Ti2GaN MAX phase, Sn_Ti, 1 of 16 replaced; OFR2 (remark: doubtful: it includes the strain energy of another functional's geometry); substitutional energy: 4.47 eV
tetragonal As1 B1 Ba1 Ir2 [I4mm]; MS-PBEl (remark: doubtful: it includes the strain energy of another functional's geometry); ΔEf: -0.55 eV/atom
Na3Li3ZnNi2O6 [P31m]; MACE-MPA-0 (machine-learned potential); volume: 11.2 Å^3/atom
CaFeC, (100) film, about 12 Å thick (on the ordered crystal's own axes); DFT-PBEsol; mean density of states in a window of roughly ±0.2 eV centred on EF: 0.569 states/eV per atom
Mo4SSeTe6 [Cm]; GW (G₀W₀@PBEsol); computed largest gap near EF: 0.767 eV; computed gap between the highest occupied and lowest unoccupied levels: 0.767 eV
rhombohedral ordered In0.625Al0.375As [R3m], N_As (site 3 of 8), 1 of 24 replaced; PBE0; computed largest gap near EF: 1.133 eV; computed gap between the highest occupied and lowest unoccupied levels: 1.133 eV
tetragonal Ti3WRu2 intermetallic [P4/mmm], (110) slab, film 6.5 angstroms in thickness; DFT-PBEsol; mean density of states in a window of roughly ±0.2 eV centred on EF: 1.244 states/eV per atom
tetragonal MoIr2 intermetallic [I41/amd], (001) slab, film 17.3 angstroms in thickness; DFT-HSE06; computed energy band gap: 0.00 eV